Experiment gives YTaO4 (phase not stated) an optical gap of 5.1 eV (absorbance spectrum). Within rSCAN, YTaO4 [Cmmm] is found to have a computed bandgap energy of 2.9 eV.
ordered Mg0.5Cd0.5Ga0.5Al1.5O4 [R3m] was studied in PBE0@PBE, where its computed minimum direct energy gap equals 5.536 eV.
Within GGA-PBEsol, a 2D form of ordered W0.5Mo0.5Se1.5Te0.5 (remark: doubtful) is found to have an electron affinity χ of 4.0 eV.
Within rev-vdW-DF2, ordered Sn0.5Ge0.5O [Imma] is found to have an energy per atom referenced to the P4/nmm atomic arrangement of -6.475 meV per atom.
Na2PdC2 [P-3m1] was studied in GGA-PBEsol (remark: doubtful), where its static εr equals 12.
Ti3NiSi4 [Pm] (uniaxially strained by +1.5% along [010], zero transverse strain) was studied in DFT-LDA, where its average nearest-neighbor distance ⟨dNN⟩ equals 2.422 Å, its shortest center-to-vertex distance in the Ni coordination polyhedron equals 2.270 Å and its longest Ni–neighbour distance in the first coordination sphere equals 2.859 Å.
In the lab, unstrained MgO (Fm-3m) shows a band gap of 8.0 eV (probably optical gap). wurtzite MgO (ε_biax = +2% in the (10-10) plane, all other strains zero) was studied in HSE06@PBE, where its computed minimum direct energy gap equals 4.796 eV.
Bi8Se3S [P3m1] was studied in r²SCAN+D3(BJ), where its E_form equals -0.2 eV atom⁻¹.